Calculated properties

Sr3PdCu3 (space group C2/m)
functional: DFT-r2SCAN
E_f: -0.18 eV atom⁻¹

rhombohedral germanium diiodide (space group R-3m, rhombohedral)
functional: r²SCAN+rVV10 shifted to the HSE06 gap
ordinary refractive index at 589 nm: 3.15
RI at 589 nm (along c): 2.93